formula & symmetry & system & functional & remark & work function [eV] & experiment \\
\hline
Mg2PtSn(0001) surface & P63/mmc & slab thickness = 16.9 Å & LDA & - & 2.97 & - \\
LaIrSbO & P4/nmm & (100) surface, 10.5 Å film & vdW-DF-C09 & - & 3.37 & - \\
α-uranium disilicide(100) surface & - & slab thickness = 7.7 Å & BEEF-vdW & - & 4.01 & USi2 (phase not stated): work function = 3 eV (thermionic emission) \\
Fe2Co3(0001) surface & R-3m & slab thickness = 12.1 Å & HSE06 & doubtful & 4.08 & - \\